Computed values

V₂P₃O₁₀ (P2₁/m) / r2SCAN+U / average on-site plus induced spin moment μs per V: 2.5 μB